transition-state theory on r²SCAN+rVV10 run on pristine W(110), reaction Mo(C6H6)2 → C12H11Mo* + H* (by C-H scission) at a full inhibitor layer of acetic acid (bound by AcOH → C2H3O2* + ½ H2; 7.4 per nm²), in-plane cell area 1.48 nm², pressure of the gas 10 Pa (remark: not checked against measurements; from a constrained structure, not a true saddle; the inhibitors move aside, over an unknown barrier; with estimated vibrations) finished: log10 A (s⁻¹), reaction from the adsorbed state, 250 °C = 11.9, log10 k_fwd (k_fwd in s⁻¹, adsorbed reactant) at 250 °C = -50.7
transition-state theory on r²SCAN+rVV10 run on amorphous SiO2 film surface with an areal OH density of 4.1/nm², reaction MoF6 → MoF5* + F* at a full inhibitor layer of acetylacetone (enol) (bound by Hacac → C5H7O2* + H*; 0.7 per nm²), in-plane cell area 1.45 nm², pressure of the gas 10 Pa (remark: not checked against measurements; from a constrained structure, not a true saddle; one patch of a glass that a learned potential made; the slab has a lower form; with estimated vibrations) finished: log10 A (s⁻¹), reaction from the adsorbed state, 400 °C = 12.4, log10 k_fwd (k_fwd in s⁻¹, adsorbed reactant) at 400 °C = 6.4
transition-state theory on r²SCAN+rVV10 run on pristine Ru(0001), reaction [C5H14NSi]* + Ru(EtCp)(NC4H4) → EtCp* + [C5H14NSi]Ru(NC4H4)* (Ru(EtCp)(NC4H4) = (ethylcyclopentadienyl)(pyrrolyl)ruthenium) at a full inhibitor layer of (dimethylamino)trimethylsilane (bound by SiMe3(NMe2) → SiC5H14N* + ½ H2; 1.9 per nm²), in-plane cell area 1.57 nm², pressure of the gas 10 Pa (remark: not checked against measurements; from a constrained structure, not a true saddle; with estimated vibrations) finished: log10 A (s⁻¹), reaction from the adsorbed state, 250 °C = 13.7, log10 k_fwd (k_fwd in s⁻¹, adsorbed reactant) at 250 °C = -33.7
transition-state theory on r²SCAN+rVV10 run on amorphous Al2O3 with 7.2 OH per nm², reaction ZnEt2 → ZnEt* + Et* (ZnEt2 = diethylzinc), 1.11 nm² cell, gas at 10 Pa (remark: this method missed its lab check on sticking probabilities; a higher saddle may lie on the way; a lower path may exist; one patch of a glass that a learned potential made; other bonds change too; the slab has a lower form; with estimated vibrations) finished: log10 A (s⁻¹), reaction from the adsorbed state, 250 °C = 12.0, log10 k_fwd (k_fwd in s⁻¹, adsorbed reactant) at 250 °C = 0.7
transition-state theory on r²SCAN+rVV10 run on OH/NH-covered β-Si3N4(0001), with 6.0 OH nm⁻² and 6.0 NH nm⁻², reaction O-H* + Mo(NtBu)2(NMe2)2 → O-Mo(NtBu)(NHtBu)(NMe2)2* (Mo(NtBu)2(NMe2)2 = bis(tert-butylimido)bis(dimethylamido)molybdenum), in-plane cell area 1.50 nm², pressure of the gas 10 Pa (remark: this method missed its lab check on sticking probabilities; a lower path may exist; the slab has a lower form; with estimated vibrations) finished: log10 A (s⁻¹), reaction from the adsorbed state, 250 °C = 11.8, log10 k_fwd (k_fwd in s⁻¹, adsorbed reactant) at 250 °C = 6.5
transition-state theory on r²SCAN+rVV10 run on bare TiN(100), reaction [C2H5O]* + Mo(NtBu)2(NMe2)2 → NMe2* + [C2H5O]Mo(NtBu)2(NMe2) (Mo(NtBu)2(NMe2)2 = bis(tert-butylimido)bis(dimethylamido)molybdenum) at a full inhibitor layer of ethanol (bound by EtOH → C2H5O* + ½ H2; 6.7 per nm²), less one molecule per cell,, 1.78 nm² cell, gas at 10 Pa (remark: not checked against measurements; from a constrained structure, not a true saddle; with estimated vibrations) finished: log10 A (s⁻¹), reaction from the adsorbed state, 250 °C = 8.6, log10 k_fwd (k_fwd in s⁻¹, adsorbed reactant) at 250 °C = -15.7
transition-state theory on r²SCAN+rVV10 run on bare Cu(111), reaction Ru(EtCp)2 → Ru(EtCp)* + EtCp* (Ru(EtCp)2 = bis(ethylcyclopentadienyl)ruthenium) at a full inhibitor layer of hexanethiol (bound by HexSH → C6H13S* + ½ H2; 6.1 per nm²), 1.48 nm² cell, gas at 10 Pa (remark: not checked against measurements; from a constrained structure, not a true saddle; the inhibitors move aside, over an unknown barrier; with estimated vibrations) finished: log10 A (s⁻¹), reaction from the adsorbed state, 250 °C = 13.9, log10 k_fwd (k_fwd in s⁻¹, adsorbed reactant) at 250 °C = -96.4
transition-state theory on r²SCAN+rVV10 run on amorphous HfO2 with 6.7 OH per nm², reaction SiMe3(NEt2) → SiMe3* + NEt2* (SiMe3(NEt2) = (diethylamino)trimethylsilane), 1.19 nm² cell, gas at 10 Pa (remark: this method missed its lab check on sticking probabilities; one patch of a glass that a learned potential made; with estimated vibrations) finished: log10 A (s⁻¹), reaction from the adsorbed state, 250 °C = 11.0, log10 k_fwd (k_fwd in s⁻¹, adsorbed reactant) at 250 °C = -4.7
transition-state theory on r²SCAN+rVV10 run on bare Mo(110), reaction [C4H9S]* + GaCl3 → Cl* + [C4H9S]GaCl2* at a full inhibitor layer of butanethiol (bound by BuSH → C4H9S* + ½ H2; 5.9 per nm²), less one molecule per cell,, 1.54 nm² cell, gas at 10 Pa (remark: not checked against measurements; from a constrained structure, not a true saddle; the top may be a constrained point on the way into the layer; with estimated vibrations) finished: log10 A (s⁻¹), reaction from the adsorbed state, 250 °C = 12.1, log10 k_fwd (k_fwd in s⁻¹, adsorbed reactant) at 250 °C = 5.2